Calculated properties

formula; symmetry; theory; result
Pb2ZrTiO6; R3; r²SCAN; "basal-plane hole effective mass 0.94 m_e; c-axis hole mass mh,c 1.1 m_e"
HgZnS2; R3m; r²SCAN; "basal-plane hole effective mass 0.54 m_e; c-axis hole mass mh,c 2.0 m_e"
TlBaClF4; C2/m; r²SCAN; hole eff. mass (a direction) 14 m_e
rubidium magnesium tin selenide Rb2MgSnSe4; I-42m; r²SCAN+rVV10; "basal-plane hole effective mass 1.1 m_e; c-axis hole mass mh,c 1.6 m_e"
phosphoryl fluoride (POF3); P-3m1; r²SCAN+rVV10; basal-plane hole effective mass 31 m_e
cesium potassium telluride Cs3KTe2; P-4m2; r²SCAN+rVV10; "basal-plane hole effective mass 3.8 m_e; c-axis hole mass mh,c 1.7 m_e"
RbAuPSeS2; C2/m; r²SCAN+rVV10; "hole band mass in a direction inclined at 17° to [100] 0.70 m_e; m*h,b 1.1 m_e; effective hole mass along a direction tilted 17° from the normal to the a–b plane 3.2 m_e"
LiHoSe2; R-3m; r²SCAN; "basal-plane hole effective mass 1.8 m_e; c-axis hole mass mh,c 0.36 m_e"
Tl3Ca2HgF9; P-3m1; r²SCAN; "basal-plane hole effective mass 13 m_e; c-axis hole mass mh,c 19 m_e"
Ce2N2Se; P6_3/mmc; r²SCAN; "basal-plane hole effective mass 0.95 m_e; c-axis hole mass mh,c 22 m_e"
lithium dysprosium yttrium sulfide Li4Dy3YS8; R-3m; r²SCAN; "basal-plane hole effective mass 2.2 m_e; c-axis hole mass mh,c 0.45 m_e"
sodium rhenium oxide Na2ReO3; P6_3/mcm; r²SCAN; "basal-plane hole effective mass 2.8 m_e; c-axis hole mass mh,c 7.7 m_e"
Cm2GeCl2; P-3m1; r²SCAN+rVV10; "basal-plane hole effective mass 0.90 m_e; c-axis hole mass mh,c 26 m_e"
NpO2Cl; P21/m; r²SCAN+rVV10; "m*h,b 20 m_e; hole effective mass along a direction 22° from [101] 31 m_e; hole effective mass along a direction 22° from [10−1] 47 m_e"
Al2Sn2S5; Pna21; r²SCAN; "c-axis hole mass mh,c 0.33 m_e; hole eff. mass (a direction) 2.0 m_e; m*h,b 2.2 m_e"
C11H15ClN2O2; P21/m; r²SCAN+rVV10; m*h,b 3.7 m_e
SrCdPF; P4/nmm; r²SCAN; basal-plane hole effective mass 0.40 m_e
strontium plutonium oxide Sr2PuO5; C2/c; r²SCAN; "c-axis hole mass mh,c 4.2 m_e; effective hole mass mh along the reciprocal axis a* 16 m_e"
(NH3OH)2TiF6·2H2O; P2_1/c; r²SCAN+U+rVV10; "m*h,b 3.4 m_e; hole effective mass mh* at 12° from [001] 12 m_e; hole effective mass at 12° from the normal to the bc plane 31 m_e"
Be3(AsO4)2·2H2O; C2/c; r²SCAN; "m*h,b 2.0 m_e; effective hole mass along a direction tilted 6° from the normal to the a–b plane 4.5 m_e; hole band mass in a direction inclined at 6° to [100] 17 m_e"
CsBe2P3O10; C2/c; r²SCAN; hole effective mass mh* at 9° from [001] 26 m_e
rubidium lithium strontium fluoride Rb2Li2SrF7; C2/m; r²SCAN; "m*h,b 3.3 m_e; c-axis hole mass mh,c 4.0 m_e"
Sr6CdZr(BO3)6; R-3; r²SCAN; "basal-plane hole effective mass 7.2 m_e; c-axis hole mass mh,c 6.1 m_e"
La3IrO7; Cmcm; r²SCAN; "c-axis hole mass mh,c 2.7 m_e; hole eff. mass (a direction) 7.7 m_e; m*h,b 11 m_e"